According to DFT-r2SCAN, a F–O defect pair (F(i)–O(F)) in fluorite CaF2 (q = 0) (remark: such values missed their lab check, which had only other elements; the ground state's spin is unsure) has a F 1s EB(defective) − EB(pristine) in the initial-state picture for an atom 0.7 Å from the defect centre of 3.33 eV, an initial-state contribution to the Ca 2p XPS binding-energy shift from the pristine crystal, averaged over 3 atoms 2.3 Å from the defect centre of 0.03 eV, an initial-state contribution to the F 1s XPS binding-energy shift from the pristine crystal, averaged over 3 atoms 2.5 Å from the defect centre of -0.27 eV, a F 1s EB(defective) − EB(pristine) in the initial-state picture for an atom 3.1 Å from the defect centre of -0.01 eV, an initial-state contribution to the F 1s XPS binding-energy shift from the pristine crystal, averaged over 2 atoms 3.2 Å from the defect centre of 0.00 eV and an initial-state contribution to the F 1s XPS binding-energy shift from the pristine crystal, averaged over 3 atoms 3.3 Å from the defect centre of 0.10 eV.